Computed values

Calculations on a Ga atom (bonded to 4 O at 1.83 to 1.95 Å) in amorphous In-Ga-Zn oxide (In:Ga:Zn = 3:2:1) (defect-free, quenched sample 8) with r²SCAN with semicore states (remark: such values missed their lab check; a learned potential made the glass) yield a nuclear quadrupole coupling constant C_Q of ⁷¹Ga of 26.2 MHz.

Calculations on an O atom (bonded to 2 In and 1 Ga; 3.05 Å from the defect) at an O vacancy (charge 0; the missing O was bonded to 2 In and 1 Ga; nearest metals In at 1.7 Å, Ga at 1.9 Å, In at 2.4 Å, In at 3.4 Å and In at 3.4 Å) in amorphous oxide of In and Ga in the atomic ratio 2:1 with DFT (r2SCAN) (remark: such values missed their lab check; a learned potential made the glass; it may ionize in a larger cell) yield a ¹⁷O QCC (C_Q) of 3.83 MHz and an asymmetry parameter of the nuclear quadrupole interaction of 0.71.

Calculations on the reaction Ti(CH3)Cl3* → Ti(CH3)Cl2* + Cl* on Al-terminated γ-TiAl(110) precovered with 6.6 C2H5 per nm² (lateral cell area: 1.37 nm²) with r²SCAN+rVV10//rev-vdW-DF2 (remark: the same calculation in rev-vdW-DF2 missed its lab check on clean surfaces' barriers; the barrier may be far too high, as the path may not begin at the reactant's lowest pose; the surface itself rearranges; the layer rearranges into a higher form than its reference, and a lower one may exist; may include a further rebuilding of the surface; the barrier may be far too high, as the top wasn't joined to the reactant; no saddle, as the path falls straight to the products; the slab's lower magnetic state isn't used) yield an energy of the highest point on the proposed path relative to the gas-phase reactant of 1.05 eV.

With DFT (r2SCAN), we obtain for F on O's site next to F on O's site in theta-Al2O3 [C2/m] (in its lowest form at each charge) (remark: the pair may not be bound; not checked against measurements) a trap level E_t − E_v (2+/0) of 4.51 eV, a dε(+2/0)/dP, referenced to the VBM of 8 meV/GPa and a pressure coefficient of the (+2/0) transition level relative to the conduction band, as depth below the CBM of 36 meV/GPa.

Calculations on HI* dissociation into H* and I* on CO-covered Ru(0001) (CO coverage 9.8 nm⁻²) (lateral cell area: 1.02 nm²) with harmonic transition-state theory on RPBE//rev-vdW-DF2 (remark: the saddle is mainly another motion than the bond's breaking) yield a log10 of the reverse rate constant in s⁻¹ at 300 °C, per site at unit coverages of -0.4.

With ωB97M-V/SMD//B3LYP-D4 with no outer waters, we obtain for the aqueous conversion of [Zr(C2H3O3)(OH)(H2O)5]²⁺ (dodecahedral, singlet, ligand bound by 1 alcohol OH and 1 carboxyl O, protonated at coordinated alcohol O) to [Zr(C2H3O3)(OH)(H2O)4]²⁺ (pentagonal bipyramidal, singlet, ligand bound by 1 alcohol OH and 1 carboxyl O, protonated at coordinated alcohol O) (balanced by liquid water; ligand, in any protonation state: glycolate) (remark: not checked against measurements) a standard-state Gibbs free energy change (25 °C) of -6.8 kJ/mol.

Calculations on substitutional selenium neighboring substitutional platinum (SeSi–PtSi) in diamond cubic silicon [Fd3̄m] (charge 0, spin 1, about C3v symmetry, nucleus: Si with 4 Si at 2.36 Å, 5.94 Å from the atom with the most spin, mean of 6 alike) with hybrid DFT (HSE06) (remark: the ground state is unsure; sensitive to the k-mesh; rough, as it's sensitive to the k-mesh; the isotropic part lacks core polarization) yield an isotropic ²⁹Si hyperfine parameter A_iso of -18.8 MHz and a ²⁹Si anisotropic hyperfine parameter b (with A∥ = a + 2b) of -2.18 MHz.

Calculations on a Si atom (bonded to 3 O at 1.61 to 1.72 Å; 1.4 Å from the defect's centre; 6.5 Å into the amorphous SiO2 from the other interface) at an O vacancy (charge 0; 5.9 Å into the amorphous SiO2 from the interface) in a stack of amorphous Al2O3 on amorphous SiO2 with HSE06 ΔSCF (remark: atoms' shifts narrowly missed their lab check; one small model of the interface; the frozen core made Si's shifts 12% too large in test molecules) yield a core-level shift (CLS) of Si 2p from its mean binding energy inside the pristine (defect-free) amorphous SiO₂ of -0.48 eV.

Calculations on phosphorus at the nitrogen position neighboring calcium at the gallium position (PN–CaGa) in wurtzite gallium nitride [P6₃mc] (charge 0, spin 1/2, about C3v symmetry, nucleus: N with 3 Ga at 1.88 to 1.91 Å and 1 Ca at 2.18 Å, 3.56 Å from the atom with the most spin, mean of 3 alike) with hybrid DFT (HSE06) yield a ¹⁴N Fermi contact hyperfine constant of 0.99 MHz, a dipolar hyperfine coupling T of ¹⁴N (A∥ = A_iso + 2T) of 0.91 MHz, a quadrupolar coupling constant C_Q for nitrogen-14 of -2.94 MHz, a nuclear quadrupole coupling asymmetry η of 0.11, a Voronoi atomic spin population ρ of 0.015 electrons and a PAW-sphere s spin population of the atom of 0.001 electrons.

With r²SCAN on HSE06 geometries, we obtain for chromium at the titanium position (CrTi) in antiferrodistortive strontium titanate (charge -1, spin 3/2, about C1 symmetry, nucleus: O with 1 Ti at 1.90 Å, 1 Cr at 1.97 Å and 3 Sr at 2.65 to 2.75 Å, 1.97 Å from the atom with the most spin, mean of 3 alike) (remark: some of the distortion may be the host's own; its structure isn't quite that of the measured centre; in a test radical the isotropic part was over 25% off the all-electron value) a ¹⁷O isotropic hyperfine coupling constant of 0.96 MHz and an anisotropic part b of the ¹⁷O hyperfine interaction (A∥ = a_iso + 2b) of 0.93 MHz.

Calculations on Sb migration by the vacancy mechanism in Pd2Si [P-62m] (on Pd's site, paired with a vacancy of Pd, rich limits set by the pure elements or spontaneous vacancies, ignoring other compounds) with optB86b-vdW on r²SCAN geometries (remark: the same calculation in r2SCAN missed its lab check; the whole cell distorts, so it may depend on the cell's size; an upper bound; diffusion in real samples may be far faster) yield an activation energy for diffusion including vacancy formation in the palladium-rich limit of 2.43 eV and an activation energy for diffusion including vacancy formation in the silicon-rich limit of 1.42 eV.

With transition-state theory with Eckart tunneling on ωB97M-V//ωB97X-D3(BJ), we obtain for the abstraction by H in the gas phase, Al(CH₃CH(CH₃)O)(CH₃)₂ + H → Al(CH₃C(CH₃)O)(CH₃)₂ + H₂ a log10 of the bimolecular rate constant in cm³/(molecule·s) at 100 °C (high-pressure limit) of -14.6, a log10 of the bimolecular rate constant in cm³/(molecule·s) at 200 °C (high-pressure limit) of -13.9, a log10 of the bimolecular rate constant in cm³/(molecule·s) at 300 °C (high-pressure limit) of -13.4 and a log10 of the bimolecular rate constant in cm³/(molecule·s) at 400 °C (high-pressure limit) of -13.1.

With optB86b-vdW on r²SCAN geometries, we obtain for Mo dissolved in gold [Fm3̄m] (remark: the same calculation in r2SCAN missed its lab check on differences between solutes) an equilibrium E_a for diffusion via vacancies, from the ground-state site of 2.02 eV.

Calculations on an O vacancy holding one H (charge 0; as H on metal; the missing O was bonded to 2 In and 1 Ga; nearest metals In at 2.0 Å, In at 2.1 Å, Ga at 2.2 Å, Ga at 3.4 Å and In at 3.5 Å) in amorphous InGaZnO₄ quenched at 270 K/ps with LAK on r²SCAN geometries (remark: not checked against measurements; a learned potential made the glass; the structure isn't a minimum in HSE06; this form is never the stable one in HSE06) yield a square root of the second central moment of the full EPR spectrum due to In, Ga and H hyperfine interactions of 318.4 mT, a square root of the second central moment of the full EPR spectrum due to In, Ga and H hyperfine interactions without the nucleus contributing most of 79.9 mT and a spin participation ratio (as a fraction of a cell of about 170 atoms) of 0.052.

With RPBE//rev-vdW-DF2, we obtain for H₂ on NiSi(111), Ni/Si-terminated, precovered with EtCp at 1.9 nm⁻² (lateral cell area: 1.54 nm²) (remark: the same calculation in rev-vdW-DF2 missed its lab check on clean surfaces) an adsorbate binding energy (negative = attractive) of 0.01 eV.

With optB88-vdW on rev-vdW-DF2 geometries, we obtain for an ordered monolayer of the carboxylic acid C11H5F17O2 (R-COOH → RCOO* + ½ H2, R = 1H,1H,2H,2H-perfluorodecyl) on bare (100)-oriented ZrN surface (grafting density 2.73 molecules/nm², 2 per simulation cell) (remark: this kind of calculation missed its lab check; such changes were mostly too negative; noisy by about 0.05 eV) a ΔWF upon coating of 0.74 eV.